r2SCAN gives BaGa3Sn [I4mm] a resistivity at 300 K of a square wire 8 nm wide in r2SCAN of 32.5 μΩ cm.
r2SCAN, of the electrons alone, at long wavelengths gives K3(CO3)F [R-3c] a refractive index of 1.484 and a birefringence of 0.087.
PBE predicts that PaRh6As4 [P-6m2] has a net moment of 0.00 μB per atom.
HSE06 gives BiTeI [Pnma] a theoretical least direct gap of 1.77 eV. Experimentally, BiTeI (P-3m1) has a band gap of 0.38 eV.
HSE06 predicts that BiBr3 [Cmcm] has a theoretical band gap of 2.91 eV.
r2SCAN predicts that LaRh2Si2 [I4/mmm] has an energy of formation of -1.13 eV per atom.
r2SCAN predicts that perovskite SrOsO3 [Pnma] has a ratio of the second-greatest to the greatest of the three principal plasma energies of 0.95 and a redness a* less yellowness b* of -2.
r2SCAN gives LiScBe2Ge2 [P63/mmc] an energy of formation of -0.37 eV per atom.